Calculated properties

* CaYIr4 in F-43m, No. 216, +3% biaxial strain in the (001) plane, other dimensions held: HSE06 electronic density of states near the Fermi level (within about 0.2 eV) 0.694 states/eV per atom, E(ε) − E(0) 40.25 meV per atom, average in-plane stress (tensile positive) 11.30 GPa